Simulation summary

PBEsol+D3(BJ) predicts that Sn3SiO8 (space group P-4m2, no. 115) has an electron effective mass of 0.34 m0.
r²SCAN gives Cu2Sc2Ba2TeSe5 (space group Amm2, no. 38) an electron effective mass of 0.72 m0.
HISS gives Al2InVSr2S8 (space group P-42m, no. 111) (remark: doubtful) an electron effective mass of 7.29 m0.
r²SCAN predicts that Pb2TeO5 (space group C2/m, no. 12) has an electron effective mass of 0.60 m0.
r2SCAN+rVV10 gives Pb3CdS4 (space group Imm2) (remark: doubtful) an electron effective mass of 0.49 m0.
r2SCAN+SOC gives TlLaSSe (space group R3m, no. 160) an electron effective mass of 0.80 m0.
MS2 predicts that Hg2MgCdS3Se (space group Pm, no. 6) has an electron effective mass of 0.08 m0.
HSE gives Zn2HgSe2Te (space group P3m1, no. 156) an electron effective mass of 0.08 m0.
GGA-PBEsol gives In2ZnMgSi2N6 (space group P1, no. 1) an electron effective mass of 0.25 m0.
MS1 gives NbCa2N3 (space group C2/c, no. 15) an electron effective mass of 0.56 m0.
DFT-LDA predicts that a 2D sheet of BiSb3SeTe5 (space group Cm, no. 8) (1 layer thick) has an electron effective mass of 0.10 m0.
r2SCAN+rVV10 gives a 2D sheet of SiC (silicon carbide) (space group R3m, no. 160) (3-layer slab) an electron effective mass of 0.42 m0.